Computed values

With r²SCAN, we obtain for Ba3Pt2Zn4 (space group C2/m) a colour CIELAB (L*) of 77, a colour CIELAB (a*) of 0.00, a colour CIELAB (b*) of 10 and a colour CIELAB (C*) of 10. Calculations on Au4Ca3Si2 (space group C2/m) with r²SCAN yield a colour CIELAB (L*) of 82, a colour CIELAB (a*) of -1, a colour CIELAB (b*) of 5 and a colour CIELAB (C*) of 5. With r²SCAN, we obtain for CuO3Y (space group P63cm) a colour CIELAB (L*) of 63, a colour CIELAB (a*) of -3, a colour CIELAB (b*) of 30 and a colour CIELAB (C*) of 31. Calculations on YAuZn2Al (space group Imm2) with r²SCAN yield a colour CIELAB (L*) of 77, a colour CIELAB (a*) of 3, a colour CIELAB (b*) of 4 and a colour CIELAB (C*) of 5. Calculations on AlHfIrRh (space group I-4m2) with r²SCAN yield a colour CIELAB (L*) of 75, a colour CIELAB (a*) of 4, a colour CIELAB (b*) of 7 and a colour CIELAB (C*) of 8. With r²SCAN, we obtain for AgCoZn6 (space group P4/mmm) a colour CIELAB (L*) of 85, a colour CIELAB (a*) of -1, a colour CIELAB (b*) of 1 and a colour CIELAB (C*) of 1. With r²SCAN, we obtain for CuHfZr (space group Cmcm) a colour CIELAB (L*) of 78, a colour CIELAB (a*) of 3, a colour CIELAB (b*) of -7 and a colour CIELAB (C*) of 7. With r²SCAN, we obtain for Ga3LaMg (space group Cmcm) a colour CIELAB (L*) of 76, a colour CIELAB (a*) of 1, a colour CIELAB (b*) of -4 and a colour CIELAB (C*) of 4. Calculations on LuSn6V6 (space group P6/mmm) with r²SCAN yield a colour CIELAB (L*) of 73, a colour CIELAB (a*) of 1, a colour CIELAB (b*) of 3 and a colour CIELAB (C*) of 3. Calculations on S2Sc6Se3Te (space group C2/m) with r²SCAN yield a colour CIELAB (L*) of 70, a colour CIELAB (a*) of 8, a colour CIELAB (b*) of 43 and a colour CIELAB (C*) of 44. Calculations on CeNi5 (space group P6/mmm) with r²SCAN yield a colour CIELAB (L*) of 84, a colour CIELAB (a*) of -1, a colour CIELAB (b*) of 2 and a colour CIELAB (C*) of 2. With r²SCAN, we obtain for PtSr2Zn6 (space group P-3m1) a colour CIELAB (L*) of 87, a colour CIELAB (a*) of -2, a colour CIELAB (b*) of 4 and a colour CIELAB (C*) of 4. Calculations on Sc3Ag4Ge4 (space group Immm) with r²SCAN yield a colour CIELAB (L*) of 77, a colour CIELAB (a*) of 1, a colour CIELAB (b*) of 0.00 and a colour CIELAB (C*) of 1. With r²SCAN, we obtain for rock-salt CV (space group Fm-3m) a colour CIELAB (L*) of 81, a colour CIELAB (a*) of -9, a colour CIELAB (b*) of 3 and a colour CIELAB (C*) of 10. Calculations on Ga2Pt2SrZr (space group P-3m1) with r²SCAN yield a colour CIELAB (L*) of 72, a colour CIELAB (a*) of -3, a colour CIELAB (b*) of -7 and a colour CIELAB (C*) of 7. Calculations on B2BaCaPt8 (space group P6/mmm) with r²SCAN yield a colour CIELAB (L*) of 79, a colour CIELAB (a*) of 1, a colour CIELAB (b*) of 4 and a colour CIELAB (C*) of 5. Calculations on Mg3Pd12Ti (space group P4/mmm) with r²SCAN yield a colour CIELAB (L*) of 83, a colour CIELAB (a*) of 1, a colour CIELAB (b*) of 4 and a colour CIELAB (C*) of 4. With r²SCAN, we obtain for Au2TiSn (space group P4/mmm) a colour CIELAB (L*) of 78, a colour CIELAB (a*) of -1, a colour CIELAB (b*) of 1 and a colour CIELAB (C*) of 2. Calculations on Sr2MgIrGa2 (space group Ibam) with r²SCAN yield a colour CIELAB (L*) of 77, a colour CIELAB (a*) of -2, a colour CIELAB (b*) of 4 and a colour CIELAB (C*) of 5. With r²SCAN, we obtain for Ag2Al6Ga3 (space group R-3m) a colour CIELAB (L*) of 96, a colour CIELAB (a*) of 0.00, a colour CIELAB (b*) of 1 and a colour CIELAB (C*) of 1. Calculations on Cu2MgSc3 (space group P4/mmm) with r²SCAN yield a colour CIELAB (L*) of 78, a colour CIELAB (a*) of -2, a colour CIELAB (b*) of 15 and a colour CIELAB (C*) of 15. With r²SCAN, we obtain for YTaPt6 (space group P4/mmm) a colour CIELAB (L*) of 81, a colour CIELAB (a*) of -2, a colour CIELAB (b*) of -3 and a colour CIELAB (C*) of 4. With r²SCAN, we obtain for NiPtZn3 (space group C2/c) a colour CIELAB (L*) of 81, a colour CIELAB (a*) of -1, a colour CIELAB (b*) of 3 and a colour CIELAB (C*) of 3. With r²SCAN, we obtain for As3MgNi5 (space group Cmcm) a colour CIELAB (L*) of 78, a colour CIELAB (a*) of 2, a colour CIELAB (b*) of 9 and a colour CIELAB (C*) of 9.